When A15 Nb₃Ge (+1.5% uniaxial strain along [110]) is calculated with r²SCAN+SOC, the DOS within ~0.2 eV of E_F is 1.285 states/eV per atom, the strain energy E_s is 0.789 meV atom⁻¹ and the applied uniaxial stress (σ > 0 for tension) is 2.083 GPa. When D022 Al₃Nb (-1.6% biaxial strain in the (110) plane) is calculated with DFT-HSE06, the DOS within ~0.2 eV of E_F is 0.114 states/eV per atom, the strain energy E_s is 9.265 meV atom⁻¹ and the average in-plane stress (σ_xx + σ_yy)/2 (tensile > 0) is -6.100 GPa. When hexagonal InNi₃ (+4.5% biaxial strain in the (11-20) plane) is calculated with vdW-DF, the DOS within ~0.2 eV of E_F is 1.468 states/eV per atom and the largest local spin magnetic moment μ_spin is 0.003 μB. We ran TM on trigonal Sn₅Si₂C (P3m1, #156) and found that its DOS within ~0.2 eV of E_F is 0.285 states/eV per atom. We ran DFT-HSE06 on VRh3 (Pm-3m) (+0.75% uniaxial strain along [111]) and found that its DOS within ~0.2 eV of E_F is 0.387 states/eV per atom, its mean Fermi velocity ⟨v_F⟩ is 6.472 10⁵ m/s, its strain energy E_s is 1.226 meV atom⁻¹ and its applied uniaxial stress (σ > 0 for tension) is 3.938 GPa. When tetragonal ZnLu₂La (P4mm, #99) is calculated with N12, the DOS within ~0.2 eV of E_F is 1.127 states/eV per atom and the mean Fermi velocity ⟨v_F⟩ is 2.593 10⁵ m/s. When tetragonal FeTa₅ (P4/mmm, #123) (+1.2% biaxial strain in the (100) plane) is calculated with DFT-PBEsol, the DOS within ~0.2 eV of E_F is 0.833 states/eV per atom, the spin polarization around the Fermi energy is 6.08 %, the largest local spin magnetic moment μ_spin is 0.837 μB, the strain energy E_s is 4.184 meV atom⁻¹ and the average in-plane stress (σ_xx + σ_yy)/2 (tensile > 0) is 3.224 GPa. We ran N12 on monoclinic Al₂Mo₃Nb₂Ta (C2, #5) and found that its DOS within ~0.2 eV of E_F is 0.958 states/eV per atom. When tetragonal Pd₂ReTi₃ (P4/mmm, #123) (on the lattice of Ti3ReNi2) is calculated with r²SCAN+rVV10, the DOS within ~0.2 eV of E_F is 0.893 states/eV per atom. When tetragonal HfSc₂Al (P4/mmm, #123) is calculated with rVV10, the DOS within ~0.2 eV of E_F is 0.915 states/eV per atom and the mean Fermi velocity ⟨v_F⟩ is 2.909 10⁵ m/s. When rhombohedral LaCaS₂ (R3̄m, #166) (on the lattice of CaYS2) is calculated with DFT (LDA), the DOS within ~0.2 eV of E_F is 0.330 states/eV per atom and the mean Fermi velocity ⟨v_F⟩ is 6.500 10⁵ m/s. When hexagonal Hf₄O₂AsTe (P6̄m2, #187) is calculated with DFT-r2SCAN, the DOS within ~0.2 eV of E_F is 0.565 states/eV per atom.